Simulation summary

1. clean Pt(111), surface Pt atom (bonded to 9 Pt, and to Si of the adsorbate; 0.2 Å above the adsorbate-free surface's top heavy atom) beside the adsorbed product of the step SiHMe3 → SiMe3* + H*, adsorbed at an areal density of 0.94/nm²: RPBE ΔSCF on r2SCAN+rVV10 geometries (remark: its lab check passed, but had no case like this; the program warned about the relaxation's electronic state; the product may have lower forms) BE(Pt 4f7/2) relative to the Fermi edge with single-line experimental calibration 71.32 eV, binding energy offset of the platinum 4f7/2 photoemission peak from the substrate's own peak 0.26 eV